Simulation summary

| crystal | symmetry | case | method | volume per atom [Å³/atom] |
|---|---|---|---|---|
| tetragonal PtAlNbO6 | P4_2nm | - | r2SCAN | 10.5 |
| monoclinic V3In2Sn5 | C2/m | - | r2SCAN | 21.9 |
| Hg2ZnO3 | Cc | - | r2SCAN+rVV10 | 14.6 |
| NiCuCd2Zn2 | Amm2 | - | r2SCAN+rVV10 | 14.5 |
| cubic HfMn3Co8Si4 | Pm-3m | - | r2SCAN | 11.4 |
| hexagonal CuZr2N3 | P-6m2 | - | r2SCAN | 13.4 |
| triclinic In2GeSe5 | P-1 | - | r2SCAN+rVV10 | 25.6 |
| triclinic BaW2O7 | P-1 | - | r2SCAN | 15.2 |
| AuInHfO5 | P4212 | - | r2SCAN+rVV10 | 11.3 |
| tetragonal ZrV6O8 | I-42m | - | r2SCAN+U | 10.9 |
| triclinic HfZr4C4 | P-1 | - | r2SCAN | 14.5 |
| BaMo2O4 | P21212 | - | r2SCAN+U | 15.6 |
| triclinic Tl2NiGeO5 | P1 | - | r2SCAN+U | 14.3 |
| YAl2ThO5N | Pmc21 | - | r2SCAN | 10.7 |
| Ba3Zn3Bi4 | P63/mmc | no spin | r2SCAN | 37.9 |
| orthorhombic ScTiRuO6 | Pmn2_1 | - | r2SCAN+U | 11.2 |
| tetragonal ZnBeTe2 | P-4m2 | - | r2SCAN+rVV10 | 25.2 |
| triclinic CNF5 | P1 | - | r2SCAN+D4 | 12.8 |
| MnCoIrSi | P4/nmm | - | r2SCAN | 12.2 |
| tetragonal Sr5O4 | P4/nmm | - | r2SCAN | 20.6 |
| YGe3N5 | Pna21 | - | r2SCAN | 12.7 |
| orthorhombic Al3SbAs2 | Imm2 | - | r2SCAN+rVV10 | 24.7 |
| rhombohedral CsI2Cl | R3m | - | r2SCAN | 43.3 |
| orthorhombic Zr2CuSi | Pmmn | - | r2SCAN | 17.9 |